Computed values

Q: What does r2SCAN+rVV10 give for thallium(I) selenide (R$\bar{3}$m)?
A: The crystallographic density D$_{x}$ is 8.44 g/cm^3, the decomposition energy (negative if stable) is 19 meV per atom, the E$_{coh}$ is 2.87 eV per atom and the density of states at the Fermi level is 0.04 per eV per atom.
Experiment gives Tl2Se (phase not stated) a cohesive energy of 2.37 eV per atom (heats of formation). Experiment gives Tl2Se (tetragonal, P4/n) a density of 9.05 g/cm³.

Q: What does r²SCAN give for W$_{2}$Be$_{3}$Gd$_{2}$O$_{12}$ (I4$_{1}$/acd)?
A: The crystallographic density D$_{x}$ is 7.16 g/cm^3, the decomposition energy (negative if stable) is 106 meV per atom and the E$_{coh}$ is 6.53 eV per atom.

Task: estimate the r²SCAN result for Ba$_{3}$BN$_{3}$ (P2$_{1}$2$_{1}$2$_{1}$).
Answer: crystallographic density D$_{x}$ 5.14 g/cm^3, decomposition energy (negative if stable) 31 meV per atom and E$_{coh}$ 4.79 eV per atom

Task: estimate the r²SCAN result for TmGaAl (P-6m2).
Answer: crystallographic density D$_{x}$ 7.53 g/cm^3, decomposition energy (negative if stable) 15 meV per atom and density of states at the Fermi level 0.32 per eV per atom